Calculated properties

[DFT-PBEsol] Hf2Pb3C3Sn2 (space group R3m), on the lattice of Ge2Pb3C3Sn2: DOS near E_F (about ±0.2 eV) = 0.530 states/eV per atom
[DFT (r2SCAN)] tetragonal K1 La1 O6 Ru2 (space group No. 123): DOS near E_F (about ±0.2 eV) = 0.302 states/eV per atom, spin polarization near the Fermi level = -45.88 %
[DFT-PBE] CuO (space group P42/mmc), +2% uniaxial strain along [100], other dimensions held: DOS near E_F (about ±0.2 eV) = 0.561 states/eV per atom, ⟨v_F⟩ = 2.935 10⁵ m/s, E(ε) − E(0) = 2.499 meV per atom, longitudinal stress in uniaxial tension (+) or compression (−) = 3.780 GPa
[LAK] orthorhombic Si4 Ta1 Ti1 (space group No. 22), +1.5% uniaxial strain along [100]: DOS near E_F (about ±0.2 eV) = 0.234 states/eV per atom
[revTPSS] Cu2Cr2PAs (space group P4mm): DOS near E_F (about ±0.2 eV) = 0.395 states/eV per atom, spin polarization near the Fermi level = 0.86 %, highest spin magnetic moment among all atomic sites = 2.674 μ_B
[PBE+D3(BJ)] rock-salt SnSb (space group Fm-3m), +2.4% biaxial strain in the (001) plane, other dimensions held: DOS near E_F (about ±0.2 eV) = 0.487 states/eV per atom, ⟨v_F⟩ = 12.78 10⁵ m/s, E(ε) − E(0) = 15.07 meV per atom, average in-plane stress (σ_xx + σ_yy)/2 (tensile > 0) = 3.194 GPa
[WC] CsCl-type LiMg: DOS near E_F (about ±0.2 eV) = 0.415 states/eV per atom, ⟨v_F⟩ = 9.219 10⁵ m/s
[AM05] monoclinic Mo1 Nb1 W2 (space group No. 10), +2% biaxial strain in the (001) plane, other dimensions held: DOS near E_F (about ±0.2 eV) = 0.426 states/eV per atom, ⟨v_F⟩ = 7.499 10⁵ m/s, E(ε) − E(0) = 24.21 meV per atom, average in-plane stress (σ_xx + σ_yy)/2 (tensile > 0) = 11.71 GPa